When a surface As atom (bonded to H and 3 Ga; 0.4 Å below the adsorbate-free surface's top heavy atom) beside reacted HBr (split into Br (on Ga) and H (on As)) on clean GaAs(110) (adsorption density 0.74 nm⁻²) is calculated with r²SCAN on r²SCAN+rVV10 geometries (remark: other products may be lower), the ground-state partial charge on As from Bader analysis is -0.32 e and the QTAIM charge of As in the presence of the core hole, including the hole's charge is -0.42 e.